Sn4GeSe5 in I4, antimony substituting for germanium (Sb_Ge), substitution level 1/4 by r2SCAN meta-GGA (remark: doubtful) => substitution energy 0.61 eV
Hf2RuPdBi2 in I-42d by DFT (PBEsol) => bulk modulus B0 132 GPa
Pd4AuIn3 in P4/mmm, neutral gold-on-indium antisite (Au_In) (site 2 of 3), 32-site supercell by r2SCAN meta-GGA => mean density of states in a window of roughly ±0.4 eV centred on EF 0.345 states/eV per atom
ScNiNO in Pmmm, neutral N vacancy, 32-atom cell, from the pure elements by r2SCAN meta-GGA => energy of formation 2.93 eV